First-principles data

formula, symmetry, system, theory, remark, result, measured
NiPdV, "P6̄m2, #187", -, hybrid DFT (HSE06), without LO-TO splitting, highest Γ-point phonon frequency 263 1/cm, -
ZnMgSi₂O₆, "I222, #23", -, DFT (r2SCAN), -, calculated VBM–CBM gap 4.6 eV, -
RbMgBi, P4/nmm, -, PBEsol0, -, cell volume per atom 35 Å³/atom, -
RbHSe, "P2₁/m, #11", -, DFT-PBEsol, -, average electron effective mass 0.32 mₑ, -
Ir₂MoTi₃, "Cmmm, #65", +1% equibiaxial strain in (001), r2SCAN+SOC, -, density of electronic states g(E) within roughly 0.2 eV on either side of the Fermi level 0.334 states/eV per atom; elastic strain energy 3.437 meV atom⁻¹; mean biaxial stress (tension positive) 3.835 GPa, -
AlOsMoLi, "F4̄3m, #216", -, DFT-PBEsol, -, Poisson's ratio (Voigt–Reuss–Hill average) 0.288; longitudinal sound speed in the polycrystalline material 5.840 km s⁻¹; polycrystalline transverse sound velocity 3.186 km s⁻¹; Debye temperature derived from elastic moduli 443.3 K, -
W₅Ta₃, "Im3̄m, #229", -, WC, -, calculated VBM–CBM gap 0.0 eV, -
AgRuTiY, "P4mm, #99", -, DFT-PBEsol, -, in-plane ρ0 × λ (⊥ c) 10.34 10⁻¹⁶ Ω m²; ρ × λ parallel to the c axis 13.10 10⁻¹⁶ Ω m²; Poisson's ratio (Voigt–Reuss–Hill average) 0.341; longitudinal sound speed in the polycrystalline material 4.724 km s⁻¹; polycrystalline transverse sound velocity 2.319 km s⁻¹; Debye temperature derived from elastic moduli 295.4 K, -
Ba₂O₅I, "C2, #5", in the Sr₂O₅I lattice, vdW-DF3-opt1, -, density of electronic states g(E) within roughly 0.2 eV on either side of the Fermi level 0.417 states/eV per atom, -
PbSn₃Mo₂, "Fmm2, #42", -, PET-OMat-S (machine-learned potential), -, polycrystalline transverse sound velocity 2.622 km s⁻¹; Debye temperature derived from elastic moduli 310.6 K, -
Rh₆TiV, "P4/mmm, #123", -, PET-MAD-S 1.6 (machine-learned potential), -, bulk modulus 226 GPa, -
Hf2O, P-3m1, -, DFT (r2SCAN), -, in-plane ρ0 × λ (⊥ c) 23.55 10⁻¹⁶ Ω m²; ρ × λ parallel to the c axis 13.44 10⁻¹⁶ Ω m², -
GaAl6BN8, P-4m2, -1% biaxial strain in the (001) plane, DFT-PBEsol, -, elastic strain energy 2.021 meV atom⁻¹; mean biaxial stress (tension positive) -3.194 GPa, -
wurtzite GaN, "P6₃mc, #186", +4.5% shear deformation between [0001] and [11̄00], HSE06+BSE, -, BSE refractive index at 589 nm 2.465, "unstrained GaN (hexagonal, P63mc): refractive index = 2.4"
Bi₂ScNaO₆, "R3, #146", +1.5% equibiaxial strain in (0001), DFT-PBEsol, without LO-TO splitting, highest Γ-point phonon frequency 529 1/cm, -
W₂NbC₂N, "Amm2, #38", -, RPA@r2SCAN, doubtful: it includes the strain energy of another functional's geometry, formation enthalpy -0.5 eV per atom, -
Ti2TaAl, Fm-3m, -, hybrid DFT (HSE06), -, calculated VBM–CBM gap 0.0 eV, -
InGa3PAs3, Amm2, -, SevenNet-0 (machine-learned potential), -, lowest optical phonon frequency at Γ (imaginary shown as negative) 53.43 1/cm, -
Mo₂HfSi₂C₅, "P3m1, #156", -, DFT (LDA), -, cell volume per atom 12 Å³/atom, -
V2Se, P4/nmm, -, r2SCAN+D3(BJ), -, cell volume per atom 15 Å³/atom, -
Au₅Mn, "P6̄2m, #189", +6.75% shear deformation between [0001] and [11̄00], hybrid DFT (HSE06), -, calculated VBM–CBM gap 0.0 eV, -
Ga₂Cu₂ZrY, "P6̄m2, #187", -, SOGGA11, -, density of electronic states g(E) within roughly 0.2 eV on either side of the Fermi level 0.769 states/eV per atom, -
ordered InP₀.₄As₀.₆, "I4̄m2, #119", -, DFT-PBEsol, -, bulk modulus 60 GPa, -
AgTl4AlSe8, P-42m, -, hybrid DFT (HSE06), -, calculated Eg^dir 0.710 eV, -
CsNaC2, Pmmn, -, DFT-PBEsol, -, formation enthalpy 0.3 eV per atom, -
HfTa5C6, P-3m1, -, DFT-PBEsol, -, elastic stiffness constant C33 568.0 GPa; elastic stiffness constant C44 262.2 GPa; Poisson's ratio (Voigt–Reuss–Hill average) 0.225; longitudinal sound speed in the polycrystalline material 6.586 km s⁻¹; polycrystalline transverse sound velocity 3.926 km s⁻¹; Debye temperature derived from elastic moduli 579.5 K, -
ordered Sn₀.₃₇₅Ge₀.₆₂₅, "Cm, #8", +3% equibiaxial strain in (001), DFT (r2SCAN), -, lowest optical phonon frequency at Γ (imaginary shown as negative) 46.19 1/cm, -
ordered Ga₀.₈In₀.₂As, "I4̄m2, #119", -, PET-OMAD-S (machine-learned potential), -, cell volume per atom 24 Å³/atom, -
PbGeS₂, "Amm2, #38", -, rVV10, without LO-TO splitting, highest Γ-point phonon frequency 303 1/cm, -
AgAsO₂, "P2₁/m, #11", -, hybrid DFT (HSE06), doubtful, hole effective mass (harmonic mean over directions) 2.051 mₑ, -
LiAu₃Y₄, "P4/mmm, #123", -, DFT (r2SCAN), -, formation enthalpy -0.7 eV per atom, -
KRb₂CsH₄, "P4/mmm, #123", -3% equibiaxial strain in (001), hybrid DFT (HSE06), -, lowest optical phonon frequency at Γ (imaginary shown as negative) 43.29 1/cm, -